{"formula": "normal Si-Si bond with an extra N atom near the interface of SiO2 on the (001) face of Si0.75Ge0.25 strained to Si", "case": "depth in Si0.75Ge0.25 = 1.6 Å, relative to interface 1", "xc": "HSE06", "remark": "one site in one model; one charge is only metastable; the defect moves or rebonds away from this site; its rebonding leaves an atom further out short of a bond; this method missed its lab check", "E(+1/0) − E_V, with E_V of Si0.75Ge0.25 [eV]": 0.98}